[r2SCAN+U+rVV10] C8H13BaCoNO10 (P-1): average Bader charge of Ba = 1.72 e, average Bader charge of Co = 1.41 e, average Bader charge of C = 0.96 e, average Bader charge of O = -1.28 e, average Bader charge of N = -1.12 e, average Bader charge of H = 0.24 e